Simulation summary

* Ca-Cu-Sn compound CaCu2Sn2 (C2/m), r2SCAN structure, axes b < c < a: HSE06 + Boltzmann transport with a constant mean free path (remark: the same calculation in r2SCAN missed its lab check) orientationally averaged weak-field ordinary Hall coefficient at 295 K 2.35 ×10⁻¹⁰ m³/C
* isolated neutral Li–Ar atom pair, lowest electronic state found, spin-unrestricted: scalar-relativistic CCSD(T) (remark: unlike r2SCAN's) twice the total spin projection (2S_z) at 0.05 Å 1, twice the total spin projection (2S_z) at 0.07 Å 1, twice the total spin projection (2S_z) at 0.125 Å 1
* bare GaN(10-10), surface N atom (bonded to 3 Ga, and to In of the adsorbate; level with the adsorbate-free surface's top heavy atom) beside reacted InMe3 (split into CH3In (on Ga and N), CH3 (on N) and CH3 (on Ga)), coverage 1.01 per nm²: r2SCAN+rVV10 (remark: other products may be lower) minimum N–Ga bond length 1.84 Å, maximum bond distance r_max(N–Ga) 1.97 Å, surface–adsorbate N–In bond length 2.26 Å
* pristine Cu(111), surface Cu atom (bonded to 9 Cu, and to Si of the adsorbate; level with the adsorbate-free surface's top heavy atom; Cu-Cu 2.50 to 2.59 Å, Cu-adsorbate Si 2.76 Å) beside reacted SiH3Cl (split into ClH2Si (on Cu) and H (on Cu)), coverage 1.14 per nm²: PBEsol ΔSCF on r2SCAN+rVV10 geometries (remark: its lab check passed, but had no case like this; other products may be lower) Cu 2p3/2 binding energy (referenced to the Fermi level, calibrated to one measured line) 932.61 eV, ΔBE(Cu 2p3/2) vs. the substrate peak -0.20 eV
* gas-phase dissociative electron attachment e⁻ + GeHMeCl2 → GeHMeCl + Cl⁻: B2GP-PLYP-D3(BJ)//ωB97X-D3(BJ) (remark: not checked against measurements) Eth (thermochemical, 0 K) 0.66 eV
* bare W(110) surface, reaction Mo(NMe2)4 → Mo(NMe2)3* + NMe2* (Mo(NMe2)4 = tetrakis(dimethylamido)molybdenum) at a full inhibitor layer of (dimethylamino)trimethylsilane (bound by SiMe3(NMe2) → SiC5H14N* + ½ H2; 2.0 per nm²), 1.48 nm² cell: r2SCAN+rVV10 (remark: the inhibitors move aside, over an unknown barrier) reacting Mo-N distance at the transition state 2.74 Å, reacting N-W distance at the transition state 3.37 Å
* gas-phase reaction TiCpEt3 → TiCpHEt2 + C2H4: transition-state theory on PBE0-D3(BJ) (remark: not checked against measurements) log10 of the first-order rate coefficient at the high-pressure limit, in s⁻¹, at 200 °C -3.2, log10 of the first-order rate coefficient at the high-pressure limit, in s⁻¹, at 300 °C -0.4, log10 of the first-order rate coefficient at the high-pressure limit, in s⁻¹, at 400 °C 1.6
* amorphous SiO2 with 4.1 OH per nm², etch step (*O)2SiF2 + PF5(g) → (*O)SiF3 + *OPF4 (PF5 breaking the Si-O back bond; once the site has reacted with 1 HF), at the Si that starts bonded to F at 1.57, F at 1.58, O at 1.59 and O at 1.61 Å, whose 1.59 Å bond breaks, 1.45 nm² cell: HSE06-D3(BJ)//r2SCAN+rVV10 (remark: not checked against measurements; one patch of a glass that a learned potential made; one site of one small amorphous model; the surface is metastable, as it has a lower form) E_ads = E(surface + reactant) − E(surface) − E(reactant) -0.53 eV, relative energy of the product (separated reactants = 0) -0.56 eV
* free-standing (111) slab of monoclinic (P21/c) Hf0.5Zr0.5O2 with 8 cation layers, Hf and Zr in alternate planes, with 4 × (O replaced by 2 F) on each face per 49 Å² cell: one-shot HSE06 on r2SCAN+rVV10 orbitals and geometries (remark: not checked against measurements; the k-mesh can miss a band edge) ionization energy of the surface with the higher vacuum level 10.64 eV, ionization energy of the surface with the lower vacuum level 10.61 eV, electron affinity referenced to the higher of the slab's two vacuum levels 5.12 eV, E_vac − E_CBM on the side where the vacuum level is lower 5.09 eV, computed Eg (counting any surface states) 5.52 eV
* amorphous ternary oxide containing gallium and zinc in a mole ratio of 1 to 5, O atom (neighbours Ga at 1.79 Å (which has 4 O), Zn at 1.92 Å (3 O), Zn at 1.93 Å (4 O); 2.71 Å from the defect) at an O vacancy (charge 0; the missing O was bonded to 1 Ga and 2 Zn; nearest metals Ga at 1.6 Å, Zn at 1.6 Å, Zn at 1.7 Å, Zn at 3.2 Å and Ga at 3.3 Å): r2SCAN meta-GGA (remark: not checked against measurements; a learned potential made the glass; with the core hole its sign may differ) O 1s XPS binding energy shift (initial-state approximation) referenced to the mean of all O sites in the defect-free film 0.06 eV, initial-state O 1s core-level binding energy shift relative to the same atom in the defect-free structure 0.18 eV
* gas-phase ligand exchange IrCp(CO)2 + AlH3 → IrH(CO)2 + AlH2Cp: ωB97M-V//ωB97X-D3(BJ) Eckart transmission coefficient for the highest-energy transition state at 100 °C 1, Eckart transmission coefficient for the highest-energy transition state at 200 °C 1, Eckart transmission coefficient for the highest-energy transition state at 300 °C 1, Eckart transmission coefficient for the highest-energy transition state at 400 °C 1
* cobalt (Fm-3m), C_i diffusion, ferromagnetic: r2SCAN on rescaled RPBE geometries (remark: the same calculation in RPBE missed its lab check on diffusivities; this functional tends to overestimate metals' moments) 3D migration energy barrier Em without zero-point correction 1.65 eV, 3D diffusion barrier with RPBE zero-point correction 1.61 eV
* rock salt titanium nitride (Fm-3m), Cu atom occupying a Ti lattice site (CuTi): r2SCAN meta-GGA (remark: not checked against measurements) diagonal component of the isotropic elastic dipole tensor, P11 = P22 = P33 (positive for lattice expansion) 0.6 eV
* hydrogen-covered 4H-SiC(000-1), reaction H(g) + H* → H2(g) (abstraction by a radical) at a surface C atom, 0.98 nm² cell: transition-state theory on HSE06-D3(BJ)//r2SCAN+rVV10 (remark: r2SCAN+rVV10 missed its lab check on barriers) log rate (base 10, s⁻¹ per free site) with the gas at 1 Torr as the initial state, at 1100 °C 5.3, log rate (base 10, s⁻¹ per free site) with the gas at 1 Torr as the initial state, at 1350 °C 5.4
* carbon-doped oxide (SiCOH) with two CH3 for every three Si (amorphous Si27C18O45H54 model), one NH3 molecule, at one cell's bottleneck, centred 1.9 Å from the nearest atom of the undisturbed glass, closest contact H to H 2.11 Å: PBE0-D3(BJ) on r2SCAN+rVV10 geometries (remark: not checked against measurements; the glass is a bond-switching model; what the saddle joins is unconfirmed; the barrier is only a lower bound for its path; a lower path may be missing) percolation barrier for permeation through the glass, measured from the free gas -0.02 eV, Ea for diffusion (highest transition state on the easiest route through the glass vs. the most stable site) 0.36 eV
* beta-Si3N4 (0001) surface, 6.0 NH2/nm² + 6.0 NH/nm², reaction N-H* + N-Si(SiCl3)Cl2* → (N)2Si(SiCl3)Cl* + HCl (later ligand exchange; following N-H* + Si2Cl6 → N-Si(SiCl3)Cl2* + HCl; the grafted Si is bonded to one NH of the surface; SiCl3 = trichlorosilyl), 1.50 nm² cell: transition-state theory on ωB97M-V//r2SCAN+rVV10 with a CCSD(T) cluster correction (remark: r2SCAN+rVV10 missed its lab check on barriers; may be largely strain; the products lie above the transition state; the saddle may be that of another motion) base-10 logarithm of the barrier-crossing rate constant in s⁻¹ at 100 °C -5.0, base-10 logarithm of the barrier-crossing rate constant in s⁻¹ at 200 °C -0.9, base-10 logarithm of the barrier-crossing rate constant in s⁻¹ at 300 °C 1.7, base-10 logarithm of the barrier-crossing rate constant in s⁻¹ at 400 °C 3.6